Q: What does PBEsol give for MnFeNi2 (space group Pmmm) (biaxially strained by +1.5% in the (010) plane)?
A: The a is 2.514 Å, the unit-cell parameter b is 3.482 Å, the lattice parameter c is 5.023 Å, the ρ is 8.617 g/cm³, the average nearest-neighbour interatomic distance is 2.480 Å and the minimum first-shell coordination distance d_min of Fe is 2.478 Å.

Q: What does PBE give for Sr5Ni14B10 (space group Fmmm)?
A: The a is 5.263 Å, the unit-cell parameter b is 9.381 Å and the lattice parameter c is 28.42 Å.

Q: What does PBEsol give for CuPt-ordered In0.5Ga0.5Sb (biaxially strained by -2% in the (0001) plane)?
A: The a is 4.379 Å, the lattice parameter c is 22.18 Å, the ρ is 5.789 g/cm³, the average nearest-neighbour interatomic distance is 2.676 Å, the minimum first-shell coordination distance d_min of Sb is 2.641 Å and the distance from Sb to its farthest first-shell neighbor is 2.812 Å.

Task: estimate the PBE result for Ga3AlP3As (space group Cm).
Answer: a 13.05 Å, unit-cell parameter b 3.935 Å, lattice parameter c 6.812 Å, ρ 3.897 g/cm³, average nearest-neighbour interatomic distance 2.391 Å and lattice angle β of the conventional cell 100.0 deg

Task: estimate the rev-vdW-DF2 result for ordered In0.5Al0.5Se0.5Te0.5 (space group P3m1) (biaxially strained by +1.6% in the (0001) plane).
Answer: a 4.121 Å, lattice parameter c 16.95 Å, ρ 4.642 g/cm³, average nearest-neighbour interatomic distance 2.675 Å, minimum first-shell coordination distance d_min of Se 2.581 Å and distance from Se to its farthest first-shell neighbor 2.693 Å

Task: estimate the PBEsol result for Sr2SnTiO6 (space group P4/mmm) (pressure: 3 GPa).
Answer: a 5.591 Å, lattice parameter c 3.971 Å, ρ 5.857 g/cm³, average nearest-neighbour interatomic distance 2.118 Å and average distance from the Sn site to its 6 nearest neighbors 2.013 Å

Q: What does PBE+D3(BJ) give for ordered Hf0.5Ti0.5Br2.5Cl1.5 (space group P1) (biaxially strained by +1.5% in the (001) plane)?
A: The a is 6.294 Å, the unit-cell parameter b is 6.455 Å, the lattice parameter c is 7.583 Å, the ρ is 4.093 g/cm³, the average nearest-neighbour interatomic distance is 2.416 Å and the minimum first-shell coordination distance d_min of Cl is 2.191 Å.

Q: What does r2SCAN give for SnSiO4 (space group P2)?
A: The a is 5.741 Å, the unit-cell parameter b is 5.263 Å, the lattice parameter c is 8.394 Å, the ρ is 4.180 g/cm³, the average nearest-neighbour interatomic distance is 1.713 Å and the lattice angle β of the conventional cell is 97.97 deg.